Computed values

| compound | case | method | remark | result |
|---|---|---|---|---|
| amorphous SiO2 with 4.1 OH per nm² | C atom (in C12H34N4Zr; bonded to 2 H, N and C; one of 4 alike) of reacted Zr(NEtMe)4 (turned into C12H34N4Zr (with H2 from the slab, on O)), coverage 0.69 per nm² | PBEsol ΔSCF on r2SCAN+rVV10 geometries | its lab check passed, but had no case like this; one small patch, and a learned potential made the glass; the surface is metastable, as it has a lower form; other products may be lower | C 1s core ionization energy (relative to the vacuum level of the surface with no adsorbate, calibrated using one experimental peak) 291.43 eV |
| clean Ru(0001) | C atom (in C3H9Si; bonded to 3 H and Si, and to Ru of the surface; one of 2 alike) of reacted SiMe3Cl (split into C3H9Si (on Ru) and Cl (on Ru)), θ = 0.99 nm⁻² | RPBE ΔSCF on r2SCAN+rVV10 geometries | its lab check passed, but had no case like this; other products may be lower | carbon 1s electron binding energy below the Fermi level after calibration against a single experimental peak 283.64 eV |
| clean α-Al2O3(0001) surface | C atom (bonded to 3 H and Si; one of 6 alike) of intact adsorbed SiMe3(NHSiMe3), θ = 0.73 nm⁻² | PBEsol ΔSCF on r2SCAN+rVV10 geometries | its lab check passed, but had no case like this | C 1s core ionization energy (relative to the vacuum level of the surface with no adsorbate, calibrated using one experimental peak) 289.29 eV |
| clean m-HfO2(-111) | C atom (bonded to 2 O, and to O and Hf of the surface) of intact adsorbed CO2, θ = 0.76 nm⁻² | PBEsol ΔSCF on r2SCAN+rVV10 geometries | its lab check passed, but had no case like this; less sure, as electrons probably drifted into a level that the hole pulls down | C 1s core ionization energy (relative to the vacuum level of the surface with no adsorbate, calibrated using one experimental peak) 294.61 eV |